First-principles data

Crystal	Space group	Method	Remark	Magnetization M [μB/atom]
HfMoO4	#7	r2SCAN+U	the magnetic order is undecided	0.3
Ca3CoO6Zn	#15	r2SCAN+U	the magnetic order is undecided	0.3
MgNiO4Zr	#3	r2SCAN+U	the magnetic order is undecided	0.1
Nb3Ru	#223	r²SCAN	-	0.0
Co4MnO8	#14	HSE06	-	0.0
Co3Rh5	#194	GGA-PBEsol	the magnetic order is undecided	0.0
N2Ta3	#167	r²SCAN	-	0.0
MgS4V2	#227	r2SCAN+rVV10	the magnetic order is undecided	0.6
In3O3Sc	#147	r²SCAN	-	0.0
AuTe3Y4	#65	r2SCAN+rVV10	-	0.0
As2MoSr	#122	r2SCAN+rVV10	-	0.5
KTmAgO2	R-3m	r²SCAN	4f moments left out	0.0
RhRu2O6	Cmmm	r²SCAN	-	0.0
Na9Li4Fe3Zr3Ti5O27	P1	r²SCAN	the magnetic order is undecided	0.1
CdGe2SnTe4	#123	r2SCAN+rVV10	-	0.0
O28Pb9Ti5	#2	r2SCAN+U+rVV10	-	0.0
Li4Ba2Fe2Al2As5P	Pmm2	r²SCAN	-	0.0
N2SSr4	#62	r²SCAN	-	0.0
CCl6Ho	#10	r2SCAN+rVV10	4f moments left out	0.0
Cu2F2O	#15	r2SCAN+U+rVV10	-	0.0
Gd2O5Ru	#12	r²SCAN	the magnetic order is undecided	0.3
AgMoO5Sc	#66	r²SCAN	-	0.0
NiVY	#115	r²SCAN	-	0.0
Cr2GeO5	#9	r2SCAN+U	-	0.0
AuBi4NiSn2	#41	r2SCAN+rVV10	-	0.0
Co3RhSi2	#189	r²SCAN	-	0.5
LaNbSn2	Amm2	r²SCAN	-	0.0
GeO6Sc2Zn	#14	r2SCAN+U	-	0.0
Br2SSr2	#166	r2SCAN+rVV10	-	0.0
V2AuGe	P-1	r²SCAN	-	0.0
(C6H16O3N2)Cl2·H2O	#1	r2SCAN+rVV10	-	0.0
MoSe4Tl2	#5	r²SCAN	-	0.0